First-principles data

crystal, case, functional, remark, ⁶⁷Zn isotropic hf coupling [MHz], ⁶⁷Zn hyperfine principal value (smallest in magnitude) [MHz], ⁶⁷Zn hyperfine coupling Ayy (intermediate-magnitude principal value) [MHz], ⁶⁷Zn hyperfine coupling Azz (largest-magnitude principal value) [MHz]
low-density amorphous InGaZnO₄ (4.75 g/cm³), "Zn atom (neighbours O at 1.91, 1.98, 1.99 and 2.06 Å; nearest metal Ga at 2.85 Å; 4.54 Å from the defect) at an O vacancy (charge +1; the missing O was bonded to 3 In and 1 Ga; nearest metals In at 2.3 Å, Ga at 2.3 Å, In at 2.4 Å, In at 2.5 Å and In at 3.6 Å)", HSE06 on r2SCAN geometries, not checked against measurements; a learned potential made the glass; the isotropic part lacks core polarization; this form is never the stable one in HSE06, 6.6, 5.9, 6.1, 7.7
amorphous phase of In-Ga-Zn-O with 1:3:6 cation stoichiometry, "Zn atom (neighbours O at 1.95, 2.00, 2.02 and 2.10 Å; nearest metal Ga at 2.61 Å; 1.98 Å from the defect) at an O vacancy (charge +1; the missing O was bonded to 1 Ga and 3 Zn; nearest metals Ga at 1.6 Å, Zn at 2.0 Å, Zn at 2.0 Å, Zn at 2.6 Å and Zn at 3.5 Å)", LAK on r2SCAN geometries, not checked against measurements; a learned potential made the glass; the isotropic part lacks core polarization; this form is never the stable one in HSE06, -10.2, -8.7, -10.5, -11.3
amorphous indium zinc oxide with an atomic In:Zn ratio of 1:3, "Zn atom (neighbours O at 1.89, 1.90 and 1.95 Å; H at 1.74 Å; nearest metal Zn at 2.70 Å; 1.74 Å from the defect) at interstitial H (charge 0; as H on metal; nearest metals Zn at 1.7 Å, Zn at 1.9 Å, In at 2.1 Å, In at 2.7 Å and Zn at 3.1 Å)", LAK on r2SCAN geometries, a learned potential made the glass; the structure isn't a minimum in HSE06; the isotropic part lacks core polarization; this form is never the stable one in HSE06, -30.9, -15.7, -33.9, -43.1
amorphous gallium zinc oxide with an atomic Ga:Zn ratio of 1:1, "Zn atom (neighbours O at 1.96, 1.97, 1.99 and 2.01 Å; nearest metal Zn at 2.86 Å; 5.09 Å from the defect) at an O vacancy (charge +1; the missing O was bonded to 1 Ga and 3 Zn; nearest metals Ga at 1.9 Å, Zn at 2.5 Å, Zn at 2.6 Å, Zn at 2.7 Å and Ga at 3.6 Å)", HSE06 on r2SCAN geometries, not checked against measurements; a learned potential made the glass; the isotropic part lacks core polarization; this form is never the stable one in HSE06, 7.6, 7.1, 7.2, 8.5
amorphous gallium zinc oxide with an atomic Ga:Zn ratio of 1:5, "Zn atom (neighbours O at 1.92, 2.01, 2.04 and 2.05 Å; nearest metal Ga at 2.81 Å; 2.71 Å from the defect) at an O vacancy holding one H (charge 0; as H on metal; the missing O was bonded to 1 Ga and 2 Zn; nearest metals Zn at 1.8 Å, Zn at 2.1 Å, Zn at 2.7 Å, Zn at 2.8 Å and Ga at 2.8 Å)", HSE06 on r2SCAN geometries, not checked against measurements; a learned potential made the glass; the structure isn't a minimum in HSE06; the isotropic part lacks core polarization; this form is never the stable one in HSE06, 10.3, 9.5, 10.3, 11.2